compound & space group & experiment & functional & remark & result \\
\hline
RbTiCl$_3$ & R$\bar{3}$c & - & r²SCAN+U+rVV10 & - & magnetic moment per atom 0.00 Bohr magnetons per atom \\
SrHBr & P4/nmm & density = 4.22 g/cm³ (PbClF type, 298 K) & r²SCAN+rVV10 & - & mass per unit volume 4.37 g/cm³; energy relative to the most stable decomposition products -53 meV per atom; E$_{coh}$ 3.55 eV/atom \\
PtTeCl & C2/m & - & r²SCAN+D4 & - & magnetic moment per atom 0.00 Bohr magnetons per atom \\
AgInS$_2$ & Pna2$_1$ & - & PBE & - & formation energy per atom -0.44 eV/atom \\
Sr$_2$CrWO$_6$ double perovskite & I4/m & - & r²SCAN+U & - & magnetic moment per atom 0.00 Bohr magnetons per atom \\
YbPo$_2$ & I4/mcm & - & r²SCAN & - & magnetic moment per atom 0.00 Bohr magnetons per atom \\
CaEu2O3 & C2/c & - & r²SCAN+U, with Eu²⁺ and U = 5 eV & - & lowest-lying empty 4f level position calculated with r2SCAN + Hubbard U 12.7 eV; r2SCAN+U energy of the highest occupied 4f state 2.4 eV \\
NaZn(CO$_3$)(OH) & Pc & - & HSE06 & - & theoretical band-gap energy 5.70 eV \\
MnFeSi$_2$N$_4$ & P2$_1$ & - & r²SCAN & - & formation energy per atom -0.88 eV/atom \\
SnSi4Se2S4 & I-4m2 & - & r²SCAN & - & magnetic moment per atom 0.00 Bohr magnetons per atom \\
CoMoO(PO4) & Pnma & - & r²SCAN+U & - & maximal altermagnetic spin-splitting energy 0.10 eV; average AM spin splitting 0.014 eV; altermagnetic (AM) stabilisation energy ΔE = min(E$_{non}$-AM) − min(E$_{AM}$) 3.6 meV per magnetic atom \\
YNiBN & P4/nmm & - & PBE & - & mean atomic volume 11.5 A^3/atom \\
AlP & Pbca & AlP (cubic, F-43m): smallest direct gap = 3.6 eV (4.2 K, at Γ point) & HSE06 & - & theoretical smallest direct band-gap energy E$_g$,dir 3.00 eV \\
LiMgZnVO$_4$ & P4$_1$ & - & r²SCAN+U & the magnetic order is undecided & maximum local magnetic moment 1.53 Bohr magnetons; saturation magnetization 0.31 T; energy of the lowest non-ferromagnetic order relative to the ferromagnetic state 0.0 meV per magnetic atom \\
KCdAu3(CN)6 & P312 & - & r²SCANh & - & formation energy per atom 0.12 eV/atom \\
TaNb$_3$B$_4$ & Pmm2 & - & r²SCAN & - & magnetic moment per atom 0.00 Bohr magnetons per atom \\